First-principles data

When interstitial boron (B_{i}) diffusion in TaN (P-62m) (B substituting for N and displacing it when at rest, top saddle along the 3D diffusion path, B bonded to 1 N, host N shifted off ideal lattice positions) is calculated with r2SCAN, the lowest of the three local vibrational mode energies of B (host atoms fixed) is 89 meV, the B vibrational energy ħω (middle of three modes, frozen host lattice) is 89 meV and the vibrational quantum hν of B in a rigid host (stiffest of three modes) is 138 meV.

We ran r2SCAN on B bound to the Ni vacancy in Ni2Al3 (P-3m1) (B with 8 Al and 3 Ni neighbors) and found that its lowest of the three local vibrational mode energies of B (host atoms fixed) is 35 meV, its B vibrational energy ħω (middle of three modes, frozen host lattice) is 35 meV and its vibrational quantum hν of B in a rigid host (stiffest of three modes) is 37 meV.